Within PBEsol+SOC, cubic GaVF3 (Pm-3m, #221) is found to have a net spin moment of 0.00 μB/atom.
hexagonal titanium monoarsenide (P-6m2, #187) (biaxially strained by -1% in the (0001) plane) was studied in HSE12s, where its net spin moment equals 0.47 μB/atom.
tetragonal SnMnLi2Se4 (I-4, #82) was studied in BLYP, where its net spin moment equals 0.00 μB/atom.
tetragonal CuNi3 (P4/mmm, #123) was studied in HSE06, where its net spin moment equals 0.50 μB/atom.
Within PBEsol, orthorhombic Pd2CuV (F222, #22) is found to have a net spin moment of 0.25 μB/atom.
hexagonal Cu3Ni2Zr (P6/mmm, #191) (lattice parameters set to ZrNi2Zn3 values) was studied in r2SCAN+rVV10, where its net spin moment equals 0.00 μB/atom.
Within r2SCAN, tetragonal IrErSi3 (I4mm, #107) is found to have a net spin moment of 0.52 μB/atom.
Within TM, L12 Ni3Mn (Pm-3m, #221) ([001] axis strained uniaxially by +1%) is found to have a net spin moment of 1.29 μB/atom. In experiments on unstrained Ni3Mn (Cu3Au type (L1_2), Pm-3m), the saturation moment per atom is 1.02 μB.
orthorhombic AgNiC4N4 (Cmcm, #63) was studied in rVV10 (remark: doubtful: two programs disagree under rVV10), where its net spin moment equals 0.10 μB/atom.
cubic CdNi4Nd (F-43m, #216) was studied in PBEsol+SOC, where its net spin moment equals 0.38 μB/atom.
orthorhombic Mn6Ta3ZrHf2 (Cmmm, #65) was studied in PBEsol (remark: doubtful: it relaxed to a cell whose proportions differ from the given one's by over 8%), where its net spin moment equals 0.09 μB/atom.
Within r2SCAN+SOC, tetragonal NiPtCo2Ru2 (P4/mmm, #123) is found to have a net spin moment of 1.04 μB/atom.